Simulation summary

NiAs-type SnPt (P6_3/mmc), species: H2S; r2SCAN; negative of the reaction energy for H2S uptake: 0.49 eV per molecule; H2S mass uptake (step 1): 10.9 %